First-principles data

| Compound | Space group | Method | Largest atomic moment [μB] | Magnetisation [T] | Lead of parallel spins over the best other order [meV per magnetic atom] |
|---|---|---|---|---|---|
| spinel CdFe2O4 | Fd-3m | r²SCAN+U | 4.02 | 0.00 | -19 |